Computed values

orthorhombic RhNa$_2$H$_5$ in Pnma | r²SCAN | calculated band-gap energy 2.9 eV
orthorhombic Sc$_2$S$_2$IBr in Pmm2 | HSE | calculated band-gap energy 2.7 eV
Sr2Au2SbAs in P-6m2 | HSE | calculated band-gap energy 0.0 eV
hexagonal SnAl$_5$Ba$_5$ in P$\bar{6}$m2 | r²SCAN | calculated band-gap energy 0.0 eV
triclinic TiZrCa$_2$Si$_2$O$_{10}$ in P$\bar{1}$ | HSE | calculated band-gap energy 5.0 eV
tetragonal Ni$_2$TeS in I$\bar{4}$2d | HSE | calculated band-gap energy 0.0 eV
cubic PdCs$_2$Cl$_6$ in Fm$\bar{3}$m | r2SCAN+rVV10 | calculated band-gap energy 1.5 eV
monoclinic C$_7$H$_{14}$ClNO$_2$ in P2$_1$/m | HSE | calculated band-gap energy 6.7 eV
orthorhombic ZrLaS$_3$ in Cmcm | HSE | calculated band-gap energy 0.0 eV
triclinic OsCuAcO$_6$ in P1 | HSE | calculated band-gap energy 1.3 eV
orthorhombic PtCs$_2$P$_2$ in Cmcm | HSE | calculated band-gap energy 1.5 eV
monoclinic UScCa$_2$O$_6$ in P2$_1$/c | HSE | calculated band-gap energy 3.9 eV